ordered Mg0.2Zn0.8Te [P3m1]
functional: G0W0 from r2SCAN
complexity factor of the holes by G0W0: 0.8
hole mass by G0W0, in the lightest direction: 0.39 mₑ
hole mass by G0W0, in the heaviest direction: 34.66 mₑ
assured complexity factor of the holes by G0W0: 0.8
assured density-of-states mass of the holes by G0W0: 0.50 mₑ

theta-alumina
functional: G0W0 from r2SCAN
complexity factor of the holes by G0W0: 1.4
hole mass by G0W0, in the lightest direction: 1.94 mₑ
hole mass by G0W0, in the heaviest direction: 5.33 mₑ
assured complexity factor of the holes by G0W0: 1.4
assured density-of-states mass of the holes by G0W0: 3.37 mₑ